LDA gives a (112̄0)-oriented rhombohedral Hg₂STe surface (space group R3m) (4.3 Å film) a surface energy γ of 0.21 J m⁻².
r2SCAN predicts that Ti2Cu (space group I4/mmm) has an a of 2.923 Å and a cell parameter along the c axis of 10.71 Å. Measurements on it find a = 2.946, c = 10.786 Å (tetragonal).
r2SCAN predicts that a (110)-oriented orthorhombic CoPd₂Ni surface (space group Pmmm) (8.5 Å film) has an electron work function of 4.81 eV.
revTPSS gives a neutral Ti vacancy (V_Ti) in trigonal TiSnSe₄ (space group P3̄m1) (24-atom cell, from the pure elements) (remark: doubtful: it includes the strain energy of another functional's geometry) a formation energy of 5.05 eV.
PBE+D3(BJ) gives a neutral native F interstitial (Fᵢ) in tetragonal potassium tetrafluoroaurate (space group I4/mcm) (24-atom cell) a total magnetic moment per cell of 1 μB and a maximum local spin moment of 0.438 μB.
PBE predicts that a (110) surface slab of AuInSn₂ (about 7 Å thick (on the ordered crystal's own axes)) (remark: doubtful) has a near-Fermi-level density of states (DOS, window half-width ≈ 0.2 eV) of 0.507 states/eV per atom.
rev-vdW-DF2 gives a neutral Se vacancy (V_Se) in rhombohedral WMoS₃Se (space group R3m) (24-atom cell) an average outward breathing displacement of the defect's nearest neighbours of -0.077 Å and a maximum change in position of a host atom of 0.086 Å.
LDA predicts that a (101̄1)-oriented rhombohedral antimony surface (7.2 Å film) has an electron work function of 4.59 eV. In the lab, Sb (R-3m) shows a work function of 4.56 eV (approximate, photoelectric threshold).
PBE+D3(BJ) predicts that monoclinic ScBi₂SbTe₆ (space group Cm) has a formation enthalpy of -0.44 eV/atom.
MACE-MPA-0+D3(BJ) (machine-learned potential) gives monoclinic BiSb₃Se₂Te₄ (space group Pm) an average volume per atom of 30.5 Å^3/atom.
PBEsol gives a Si substitutional on Al (Si_Al) in trigonal Ga₂AlAsSb₂ (space group P3m1) (1 in 4) (remark: doubtful) an energy of substitution of 0.98 eV.
rev-vdW-DF2 gives a 2D sheet of orthorhombic PbGePBr (space group Pmn2₁) (1 layer) a cleavage energy E_cl of 0.33 J m⁻².